DFT results

With PBEsol, we obtain for interstitial-site C at the 86° asymmetric boundary joining (8 9̄ 1 5) and (4 3̄ 1̄ 1̄5) grain surfaces in Ru (hcp) (stability rank 8 (of 84 sites, from the most stable down) by ML interatomic potential, 0.97 solute atoms per nm² of area) (remark: not checked against measurements) a segregation energy relative to the most stable bulk Ru site (negative = bound) of -1.12 eV.

Calculations on H interstitial in 3:1:2 (In:Ga:Zn) amorphous In-Ga-Zn oxide (averaged across sites) with r2SCAN (remark: a learned potential made the glass; not checked against measurements; the RPA puts such levels lower in energy; some of its traps are shallow in r2SCAN, and may ionise in a larger cell) yield a trap depth Ec − Et (+/-) of -1.08 eV and a depth of the ε(+1/-1) transition level below the CBM, after any downhill hop at each charge of -1.09 eV.

With r2SCAN+rVV10, we obtain for the C11b WSi2(110) / one sheet of graphene / C11b WSi2(110) junction (listed from the bottom up, matched at 4:13:4 surface cells, strained by up to 1.2%, each crystal's close-packed rows turned from the last one's by 16° then 16°, taking the sheet's zigzag rows) (remark: the same calculation in r2SCAN missed its lab check; an idealized interface; a lower structure may exist) a work of adhesion (between the graphene and the upper WSi2) of 0.50 J/m².

Calculations on an O atom (neighbours In at 2.05 Å (which has 4 O), Zn at 2.12 Å (4 O), Zn at 2.14 Å (5 O), Zn at 2.19 Å (5 O); 2.74 Å from the defect) at an O vacancy (charge 0; the missing O was bonded to 1 In and 3 Zn; nearest metals In at 1.7 Å, Zn at 1.8 Å, Zn at 1.9 Å, Zn at 2.3 Å and Zn at 3.4 Å) in amorphous In-Zn oxide (In:Zn = 1:3) (1 eV broadening, energy scale calibrated to ZnO's measured peak) with r2SCAN with a full core hole (remark: such values missed their lab check; a learned potential made the glass) yield a leading-edge position of the O K-edge XAS at σ_abs = 0.25 Mb of 530.65 eV, an O K-edge XAS centroid (528–548 eV) of 537.89 eV, a 1st peak energy in O K-XANES (of 4 peaks) of 533.9 eV, an O K-edge photoabsorption peak location (no. 2 of 4) of 535.2 eV, an O K-edge absorption peak energy (3rd of 4 peaks) of 536.6 eV and an oxygen K-edge absorption peak energy (4th of 4 peaks) of 543.7 eV.

Calculations on cobalt substituting for aluminum (Co_Al) in AlAs (300 K, defect conc. 1E20/cm3, q = -1, 3 unpaired e⁻, relaxation-time approx., excl. free-carrier scattering) with HSE06 (partly with r2SCAN force constants) + T-matrix and Boltzmann transport (remark: the same calculation in r2SCAN missed its lab check on dopants that give free carriers; the defect's scattering is probably a little low; leaves out scattering by the defect's spin or reorientation) yield a phonon frequency at 50% cumulative lattice thermal conductivity of 2.0 THz and a phonon mean free path ℓ at which the normalised accumulated κ is 50% of 290 nm.

Calculations on a two-atom system of uncharged Sc and Bi in free space (energies in the center-of-mass system, classical scattering by the repulsive branch of the lowest state identified) with scalar-relativistic r2SCAN (remark: not checked against measurements) yield a MTCS at 100 eV of 5.14 Å², a MTCS at 300 eV of 3.11 Å², a MTCS at 1000 eV of 1.65 Å² and a MTCS at 3000 eV of 0.863 Å².

With r2SCAN+rVV10, we obtain for a surface N atom (bonded to H and 2 Si; 2.2 Å below the surface's top heavy atom; one of 6 alike) of β-Si₃N₄(101̄0) surface with 4.5 NH₂ and 4.5 NH groups per nm² a bonded N–H distance of 1.01 Å and a bonded N–Si distance of 1.72 Å.

With ωB97X-D3(BJ), we obtain for the product complex of the gas-phase ligand exchange NbCl5 + Al(N(CH3)2)3 → Nb(N(CH3)2)Cl4 + Al(N(CH3)2)2Cl (total electron spin 0) an entropy with respect to the infinitely separated reactants (298 K, 1 bar) of -176.0 J/(mol K), a Cl–Al bond length (additional bond between the reactants) of 2.26 Å, a Mayer bond index of the additional Cl–Al bond joining the two reactants of 0.65 and a total Hirshfeld charge of the reactant 1 fragment of -0.02 e.

Calculations on an aluminum–vacancy defect pair (Al_Si–V_N) in sinoite (Si₂N₂O) (charge -1, spin 1/2, about C1 symmetry, nucleus: Si with 1 O at 1.63 Å and 3 N at 1.70 to 1.72 Å, 5.81 Å from the atom with the most spin) with DD-PBE0 on HSE06 geometries (remark: the isotropic part lacks core polarization) yield a ²⁹Si isotropic hyperfine coupling constant of -24.8 MHz and an anisotropic ²⁹Si hyperfine constant b (A∥ = a + 2b) of -2.07 MHz.

With r2SCAN on r2SCAN+rVV10 geometries, we obtain for the reaction Si-O + CH3OH → Si-OCH3 + H-O of one molecule with one Si-O bond in SiO₂ glass (one representative site, d(Si–O) = 1.63 Å, ∠Si–O–Si = 126°, attacked Si bound to 4 O, leaving O to 2 Si) (remark: barely checked against measurements; a learned potential made the glass; probably about 0.2 eV too low, to judge by coupled cluster on molecules; the highest of 2 saddles) a transition-state energy relative to the gas-phase molecule and pristine glass of 1.70 eV and an energy barrier relative to the most stable pre-reaction complex at the bond of 1.19 eV.

With PBEsol, we obtain for S on Co's site in B20 CoSi (space group P213) (remark: not checked against measurements) a lowest principal value of the force dipole tensor (positive when it dilates the crystal) of 10.3 eV, a middle principal value of the elastic dipole tensor Pij (positive = expands the crystal) of 13.6 eV and a highest principal component of the elastic dipole tensor, P_max (positive for expansion of the host) of 16.6 eV.

With ωB97M-V//ωB97X-D3(BJ), we obtain for gaseous CH2FI (name: fluoroiodomethane) a vertical ionisation energy (VIE) of 9.75 eV and an IP_ad of 9.65 eV.

With RPBE//rev-vdW-DF2, we obtain for the CH₃CH₂C(O)CHCHCHCH* + O* → CH₃CH₂C(O)CHCHCCH* + OH* step on the (110) surface of Mo (remark: not checked against measurements) a reaction energy E_rxn, non-interacting separate adsorbates of 0.44 eV.

Calculations on AlN, layered hexagonal, buckling suppressed by constraint, cation-site dopants Mg (8.33%) and Si (8.33%) (fully relaxed Al₄₀Mg₄Si₄N₄₈ supercell, one special quasi-random structure) with PBEsol (remark: not checked against measurements) yield an a-axis length of 3.310 Å and a lattice constant c of 4.139 Å.

Calculations on cleavage on the (110) plane of BN (space group F-43m) (cut between atomic planes 1.28 Å apart, with B and N outermost on both sides) with r2SCAN yield a traction at a rigid opening displacement of 0.15 Å of 57.6 GPa, a traction at a rigid opening displacement of 0.3 Å of 83.8 GPa, a traction at a rigid opening displacement of 0.45 Å of 90.8 GPa, a traction at a rigid opening displacement of 0.6 Å of 86.3 GPa, a traction at a rigid opening displacement of 0.8 Å of 71.2 GPa and a traction at a rigid opening displacement of 1.05 Å of 48.7 GPa.

With r2SCAN+rVV10, we obtain for a top Al atom (originally bonded to 3 O and 3 F) carrying 2 I (the surface has 2 F fewer) on (0001) surface of fluorinated α-Al₂O₃, 15.3 F atoms/nm² (1.37 nm² supercell) a q_Bader(Al) of 2.42 e, a total net charge on the ligands (Bader) of -1.42 e, an outward relaxation of the Al atom of 2.10 Å, a length of the shortest bond between Al and a surface atom of 1.73 Å and a number of remaining Al–surface bonds of 2.